{"compound": "AuSn2", "space_group": "Pnnm", "system": "+3% (010) biaxial strain", "method": "r²SCAN", "density of states N(E) averaged over approximately E_F ± 0.2 eV [states/eV per atom]": 0.459, "total energy per atom referenced to zero strain [meV per atom]": 6.758, "avg. in-plane stress (+ = tension) [GPa]": 0.654}